{"formula": "Cs8AgAuBr6", "sg": "Immm, no. 71", "xc": "r2SCAN+rVV10", "remark": "doubtful: it includes the strain energy of another functional's geometry", "E_f [eV atom⁻¹]": -1.62}
{"formula": "PtCu", "sg": "Cmmm, no. 65", "xc": "r2SCAN", "E_f [eV atom⁻¹]": -0.13}
{"formula": "Pb2MgSTeSe", "sg": "Cm, no. 8", "xc": "MACE-MPA-0 (machine-learned potential)", "E_f [eV atom⁻¹]": -0.68}
{"formula": "BeMg3S2Se2", "sg": "R3m, no. 160", "xc": "r2SCAN+rVV10", "remark": "doubtful: it includes the strain energy of another functional's geometry", "E_f [eV atom⁻¹]": -1.34}
{"formula": "Pb2CaNSb", "sg": "P4/mmm, no. 123", "xc": "PET-OMat-S (machine-learned potential)", "E_f [eV atom⁻¹]": -0.14}
{"formula": "AgCu3Bi3", "sg": "I4mm, no. 107", "xc": "BLYP", "remark": "doubtful: it includes the strain energy of another functional's geometry", "E_f [eV atom⁻¹]": 0.35}
{"formula": "SbInO3", "sg": "Pnma, no. 62", "xc": "LDA", "remark": "doubtful: it includes the strain energy of another functional's geometry", "E_f [eV atom⁻¹]": -1.64}
{"formula": "UV2", "sg": "P6/mmm, no. 191", "xc": "r2SCAN", "E_f [eV atom⁻¹]": 0.52}